Calculated properties

Calculations on TiRhAu2 (P4/nmm) with r2SCAN yield an elastic shear modulus of 54.5 GPa, an elastic modulus (E) of 148 GPa, a Poisson ratio of 0.36, a ρ_calc of 14.2 g/cc, a modulus of hydrostatic compression of 176 GPa and a universal anisotropic index of 1.1. Calculations on LaScNi4Ga2 (P-6m2) with r2SCAN yield an elastic shear modulus of 36.0 GPa, an elastic modulus (E) of 96.6 GPa, a Poisson ratio of 0.34, a ρ_calc of 7.17 g/cc, a modulus of hydrostatic compression of 99.6 GPa and a universal anisotropic index of 0.89. Calculations on Sr2CuO2F2 (I4/mmm) with r2SCAN yield an elastic shear modulus of 38.4 GPa, an elastic modulus (E) of 102 GPa, a Poisson ratio of 0.33, a ρ_calc of 5.19 g/cc, a modulus of hydrostatic compression of 99.9 GPa and a universal anisotropic index of 2.5. Calculations on Fe2TaS3 (P2_1/m) with r2SCAN+rVV10 yield an elastic shear modulus of 23.3 GPa, an elastic modulus (E) of 58.5 GPa, a Poisson ratio of 0.26, a ρ_calc of 5.95 g/cc, a modulus of hydrostatic compression of 29.2 GPa and a universal anisotropic index of 7.4.